First-principles data

(30-32) twin boundary of MoP in its WC-type structure / r2SCAN / r<sub>max</sub> of interstitial sites (site centre to nearest nucleus): 2.44 angstrom
(211) TB in monoclinic HfO<sub>2</sub> / r2SCAN (remark: may depend on the cell's size) / r<sub>max</sub> of interstitial sites (site centre to nearest nucleus): 2.12 angstrom
asymmetric 53° grain boundary (-3 -15 1)/(-1 -15 3) in C49 ZrSi2 / r2SCAN (remark: a lower structure may exist) / r<sub>max</sub> of the interstitial voids (to the nearest nucleus): 2.37 angstrom
the asymmetric 78.6° tilt grain boundary about [110], (0 0 1)/(-7 7 2) in CsCl-type RuAl / r2SCAN / r<sub>max</sub> of the interstitial voids (to the nearest nucleus): 2.22 angstrom
Σ31 (7-32)[11-2] symmetric tilt grain boundary in fcc Ir / r2SCAN / r<sub>max</sub> of interstitial sites (site centre to nearest nucleus): 2.25 angstrom
the asymmetric 78° grain boundary (5 1 3)/(-5 2 1) in MnP-type NiSi / r2SCAN / r<sub>max</sub> of the interstitial voids (to the nearest nucleus): 2.19 angstrom
the Σ5 (001) twist grain boundary in bcc Ta / r2SCAN / r<sub>max</sub> of interstitial sites (site centre to nearest nucleus): 2.12 angstrom
the asymmetric 44.4° grain boundary (1 -11 5)/(-1 -1 1) (Σ21) in fluorite CoSi2 / r2SCAN / r<sub>max</sub> of the interstitial voids (to the nearest nucleus): 2.30 angstrom